First-principles data

Compound & Symmetry & System & Functional & Result \\
\hline
La2Ru2Zn & No. 71 & - & WC & theoretical Eg 0.00 eV \\
CsSrP & R-3m & - & r²SCAN & formation enthalpy -0.58 eV atom⁻¹ \\
ordered Sn0.5Ge0.5Se0.5Te0.5 & No. 11 & uniaxial strain ∥ [010]: -1% & r2SCAN+rVV10 & theoretical Eg^dir 0.652 eV \\
ordered RbGaSi0.5Ge0.5 & No. 187 & - & BEEF-vdW & mean atomic volume 31.5 Å^3/atom \\